With r2SCAN+rVV10, we obtain for the (0001) surface of KAu2 (P6/mmm) a surface energy of 0.55 J/m2.